Computed values

With r²SCAN, we obtain for P_C-H_i in 4H-SiC (C k-site, spin moment 0 μB at q = +2, 1 μB at q = +1, not the ground-state structure at q = +1 but a metastable one) (remark: one charge is never the lowest (negative U); it has rearranged away from the named sites; the pair isn't bound at some charges; such values missed their lab check) an energy released on relaxing charge state +2 from the equilibrium geometry of charge state +1 to its own of 0.34 eV, a HR factor, q = +2, starting at the q = +1 geometry of 5.9, an energy of the effective phonon mode at charge +2, 1D configuration coordinate for the +2/+1 transition of 49 meV, an energy of the effective phonon mode at charge +1, 1D configuration coordinate for the +2/+1 transition of 51 meV and a luminescence band width at 0 K for capture of a hole by the defect with charge +1 of 0.31 eV. Calculations on a Bi_La center in hexagonal La2O3 (total magnetic moment 1 μB for q = +1 and 0 μB for q = 0) with HISS (remark: one charge is never the lowest (negative U); such values missed their lab check) yield an energy released on relaxing charge state +1 from the equilibrium geometry of charge state 0 to its own of 0.94 eV, a HR factor, q = +1, starting at the q = 0 geometry of 25, an energy of the effective phonon mode at charge +1, 1D configuration coordinate for the +1/0 transition of 31 meV, an energy released on relaxing charge state 0 from the equilibrium geometry of charge state +1 to its own of 1.10 eV, a HR factor, q = 0, starting at the q = +1 geometry of 30 and an energy of the effective phonon mode at charge 0, 1D configuration coordinate for the +1/0 transition of 31 meV.